{"compound": "LuO2Ti", "space_group": "Fm-3m, no. 225", "method": "r2SCAN meta-GGA", "formation energy [eV/atom]": -2.2}
{"compound": "Pt5Si2", "space_group": "Immm", "method": "r2SCAN meta-GGA", "formation energy [eV/atom]": -0.7}
{"compound": "Ga3Ti2", "space_group": "P4/m, no. 83", "method": "DFT (PBE)", "formation energy [eV/atom]": -0.5}
{"compound": "Br6TeZr", "space_group": "C2, no. 5", "method": "optB86b-vdW", "formation energy [eV/atom]": -0.9}
{"compound": "Ba3Fe4O12W", "space_group": "P312, no. 149", "method": "r²SCAN+U", "formation energy [eV/atom]": -2.3}
{"compound": "NaSb3Zn4", "space_group": "R-3m, no. 166", "method": "DFT (PBE)", "formation energy [eV/atom]": -0.1}
{"compound": "BiBr", "space_group": "C2/m", "method": "vdW-DF-cx", "formation energy [eV/atom]": -0.5}
{"compound": "Al2LaO6Y", "space_group": "Pmn21, no. 31", "method": "DFT (PBE)", "formation energy [eV/atom]": -3.3}
{"compound": "Cs3NaPb4", "space_group": "Cmcm, no. 63", "method": "DFT (PBE)", "formation energy [eV/atom]": -0.3}
{"compound": "Br5CsK4", "space_group": "I4/mmm, no. 139", "method": "r²SCAN+rVV10", "formation energy [eV/atom]": -2.0}
{"compound": "F3TlZn", "space_group": "Pm-3m, no. 221", "method": "r²SCAN+rVV10", "formation energy [eV/atom]": -2.4}
{"compound": "AuPb3Pt2Y3", "space_group": "I-4m2, no. 119", "system": "treated as non-magnetic", "method": "r2SCAN meta-GGA", "formation energy [eV/atom]": -0.9}
{"compound": "AgCl3Co2Se", "space_group": "P2221, no. 17", "method": "r2SCAN meta-GGA", "formation energy [eV/atom]": -0.7}
{"compound": "AcRhTe", "space_group": "F-43m", "method": "r2SCAN meta-GGA", "formation energy [eV/atom]": -1.1}
{"compound": "K2FeAuF6", "space_group": "Fm-3m", "method": "r²SCAN+U", "formation energy [eV/atom]": -2.3}
{"compound": "Cl8MoSb", "space_group": "P2, no. 3", "method": "r²SCAN+U+rVV10", "formation energy [eV/atom]": -0.9}